| Crystal | Symmetry | Theory | ΔEf [eV per atom] |
|---|---|---|---|
| Ba2Mn3O7Y | Pmmm, No. 47 | PBE+U | -2.7 |